Calculations on the (0001) surface of Rh3Al4 in R-3m (13.4 Å film) with hybrid DFT (HSE06) yield a computed band gap of 0.0 eV.